1. Sr-Ca-Pt compound SrCaPt in No. 216, neutral Ca vacancy defect (Vac_Ca), vs. pure elements, 48 atoms/cell: r²SCAN+D3(BJ)+SOC (remark: doubtful) formation energy 1.21 eV
2. Ga2SSe2 in No. 109: RS-DDH calculated widest gap near the Fermi level 3.178 eV, calculated gap between filled and empty levels 3.178 eV
3. Ca9Mg9Pd17AuSi18 in No. 160: PBEsol density of states within about 0.4 eV of the Fermi level 0.417 states/eV per atom
4. Pt2Cu3 in Pm, neutral Pt-on-Cu antisite (site 1 of 6), 30-atom cell: r²SCAN mean outward shift of the defect site's first shell of neighbours 0.036 Å, largest shift of a host atom 0.075 Å
5. HfPo in No. 225: PBEsol+SOC density of states within about 0.2 eV of the Fermi level 1.114 states/eV per atom, mean Fermi velocity 4.567 10⁵ m/s
6. SrAuN in P4/nmm: HSE06 density of states within about 0.4 eV of the Fermi level 0.223 states/eV per atom
7. FeAl6Si2 (iron aluminum silicide) in No. 189, Ga incorporated on the Si sublattice (Ga_Si), 1 out of 6: r²SCAN substitution energy 0.01 eV
8. Pt-Ni compound Pt3Ni5 in No. 123: PBEsol lattice constant a 2.654 Å, lattice constant c 13.95 Å, density 14.86 g/cm³, mean distance to the nearest neighbour 2.520 Å, shortest distance between two atoms 2.435 Å